low-cristobalite SiO2(101) (single-silanol coverage: 4.9 nm⁻²), band of the antisymmetric N-C stretch of CH3 bonded to N (3 modes per cell) at the reacting site after the step Ge-O-H* + Hf(NMe2)4 → Ge-O-Hf(NMe2)3* + HNMe2 (earlier: GeCl4 binds at O-H and loses Cl as HCl, then H2O replaces the grafted group's Cl with OH, releasing HCl (three times)), 1.6 nm² cell by r²SCAN+rVV10 (remark: such values missed their lab check in r2SCAN+rVV10; the product may have lower forms) => harmonic wavenumber of the lowest mode in the band 1141 cm⁻¹, ω_harm (highest mode of the band) 1171 cm⁻¹
β-Si3N4(0001) with 6.0 NH2 and 6.0 NH per nm², band of the antisymmetric C-H stretch of CH2 bonded to C and Ru (2 modes per cell) at the reacting site after the step Ru(dmbd)(CO)3 → Ru(dmbd)(CO)2* + CO (dmbd = 2,3-dimethylbutadiene), 1.5 nm² cell by r²SCAN+rVV10 (remark: such values missed their lab check in r2SCAN+rVV10; the product may have lower forms) => harmonic wavenumber of the lowest mode in the band 3155 cm⁻¹, ω_harm (highest mode of the band) 3185 cm⁻¹
otherwise H-covered Si(110), band of the bend of SiH bonded to three Si (4 modes per cell) at the reacting site after the step PH3(g) → PH2* + H* (at two bonded surface atoms (bare Ge and bare Ge)), 1.3 nm² cell by r²SCAN+rVV10 (remark: the product may have lower forms) => harmonic wavenumber of the lowest mode in the band 609 cm⁻¹, ω_harm (highest mode of the band) 661 cm⁻¹
bare (0001)-oriented Ru, band of the skeletal bend at C bonded to O and Ru (mixed with the skeletal bend at Ru bonded to C and 9 Ru; 2 modes per cell) at the reacting site after the step CoCp(CO)2 → Co(C5H5)(CO)* + CO*, 1.0 nm² cell by r²SCAN+rVV10 (remark: such values missed their lab check in r2SCAN+rVV10; the product may have lower forms) => harmonic wavenumber of the lowest mode in the band 431 cm⁻¹, ω_harm (highest mode of the band) 436 cm⁻¹
Ir(111)-(2×2)-O (fcc hollow, 1/4 ML), band of the bend of CH bonded to two C and Ru (mixed with the bend of CH bonded to two C and Ir; the 3rd highest in wavenumber of 6 such; 3 modes per cell) at the reacting site after the step RuCp2 → Ru(C5H5)* + C5H5*, 1.0 nm² cell by r²SCAN+rVV10 (remark: such values missed their lab check in r2SCAN+rVV10; the product may have lower forms) => harmonic wavenumber of the lowest mode in the band 1061 cm⁻¹, ω_harm (highest mode of the band) 1069 cm⁻¹
bare (110)-oriented Mo, band of the antisymmetric deformation of CH3 bonded to C (the higher in wavenumber of 2 such; 2 modes per cell) at the reacting site after the step ZnEt2 → ZnEt* + Et*, 1.1 nm² cell by r²SCAN+rVV10 (remark: such values missed their lab check in r2SCAN+rVV10; the product may have lower forms) => harmonic wavenumber of the lowest mode in the band 1471 cm⁻¹, ω_harm (highest mode of the band) 1481 cm⁻¹
hydroxylated monoclinic HfO2(-111) with terminal and bridging OH densities of 2.3 and 2.3 nm⁻² respectively, band of the rock of CH3 bonded to In (the higher in wavenumber of 2 such; 2 modes per cell) at the reacting site after the step O-H* + InMe3 → O-InMe2* + CH4, 1.3 nm² cell by r²SCAN+rVV10 (remark: such values missed their lab check in r2SCAN+rVV10; noisy force constants; the product may have lower forms) => harmonic wavenumber of the lowest mode in the band 716 cm⁻¹, ω_harm (highest mode of the band) 729 cm⁻¹, harmonic infrared absorption frequency for surface-normal polarisation 728 cm⁻¹, band position (harmonic, electric vector parallel to the surface) 718 cm⁻¹